First-principles data

[ωB97M-V/SMD//B3LYP-D4] intermediate state in Hf-O bond cleavage by F⁻(aq) in HfO2 modeled as the cluster Hf(OH)3-OHf(OH)3, 6 further explicit waters, etchant at 1 mol/L, a path on which the metal first binds the new group; at this point: with the bond whole and a new group other than water on the metal: Hf–O(leaving group) Wiberg bond index = 0.46, intrinsic atomic orbital (IAO) charge on the Hf center = 1.74 e, charge of the departing O atom in the intrinsic atomic orbital basis = -0.83 e, Wiberg bond index of the newly formed Hf–F bond = 0.62
[ωB97M-V/SMD//B3LYP-D4] transition state in the aqueous cleavage of the Hf-O bond of HfF3-OSi(OH)3 (a cluster model of a silicate of Hf) by water, 3 further explicit waters, in pure water, hydrolysis; at this point: Hf-O breaks: Hf–O(leaving group) Wiberg bond index = 0.13, intrinsic atomic orbital (IAO) charge on the Hf center = 1.86 e, charge of the departing O atom in the intrinsic atomic orbital basis = -0.90 e
[ωB97M-V/SMD//B3LYP-D4] the first intermediate in the aqueous cleavage of the Hf-O bond of Hf(OH)F2-OHf(OH)3 (a cluster model of HfO2) by H3PO4, 3 further explicit waters, etchant at 1 mol/L, a path on which the metal first binds the new group; at this point: with the bond whole and a new group other than water on the metal: Hf–O(leaving group) Wiberg bond index = 0.47, intrinsic atomic orbital (IAO) charge on the Hf center = 1.83 e, charge of the departing O atom in the intrinsic atomic orbital basis = -0.82 e